crystal, system, method, remark, result
amorphous Ga-Zn oxide (Ga:Zn = 5:1), "Ga atom (bonded to 5 O; 3.16 Å from the defect) at interstitial H (charge -1; as H on metal; nearest metals Ga at 1.6 Å, Ga at 2.7 Å, Ga at 3.2 Å, Ga at 3.2 Å and Zn at 3.4 Å)", DFT (r2SCAN), such values missed their lab check; a learned potential made the glass; usually not the lowest form at this charge; includes a lasting rearrangement of the glass, ⁷¹Ga NMR quadrupolar coupling parameter C_Q -15.5 MHz; EFG asymmetry parameter η 0.78
amorphous oxide with a metal composition of In:Ga:Zn = 1:3:2, "Ga atom (bonded to 4 O; 3.88 Å from the defect) at an O vacancy (charge 0; the missing O was bonded to 1 In and 2 Ga; nearest metals Ga at 1.8 Å, In at 1.8 Å, Ga at 2.8 Å, Ga at 3.3 Å and Zn at 3.3 Å)", LAK on r2SCAN geometries, such values missed their lab check; a learned potential made the glass, ⁷¹Ga NMR quadrupolar coupling parameter C_Q 20.3 MHz